First-principles data

Q: What does r2SCAN give for hafnium tantalum niobium nitride (HfTa2Nb3N6) (space group No. 6)?
A: The volume per atom is 10.8 Å^3/atom.

Task: estimate the PET-OMAD-S (machine-learned potential) result for Ta2W2Mo3 intermetallic (space group No. 12).
Answer: volume per atom 16.0 Å^3/atom

Task: estimate the rev-vdW-DF2 result for ordered W0.5Mo0.5Se2 (space group No. 8).
Answer: volume per atom 20.6 Å^3/atom

Task: estimate the PET-MAD-S 1.6 (machine-learned potential) result for ordered Ga0.5Al0.5 (space group No. 166).
Answer: volume per atom 16.4 Å^3/atom